Simulation summary

cesium orthovanadate in Imm2 by r2SCAN+rVV10 -> theoretical density 4.62 g cm⁻³, energy relative to the most stable decomposition products 38 meV per atom, cohesive energy 4.71 eV/atom